Computed values

[r2SCAN+rVV10] ZnSb2F12 (zinc hexafluoroantimonate) (#2): electron effective mass at 12° from the normal to the ac plane = 0.62 m_0, effective mass mn* for electrons 6° away from the a axis = 0.68 m_0, electron effective mass at 8° from c* = 0.76 m_0